MgSn₃ (I4/mmm, #139); rev-vdW-DF2 (remark: doubtful); electronic DOS in a window of about ±0.2 eV centered on the Fermi energy: 0.537 states/eV per atom; average electron speed at the Fermi level: 9.649 10⁵ m/s